Computed values

WC gives TiGe (Cmcm, orthorhombic) (at the lattice parameters of ZrGe) a density of states within about 0.2 eV of the Fermi level of 0.776 states/eV per atom and a mean Fermi velocity of 2.461 10⁵ m/s.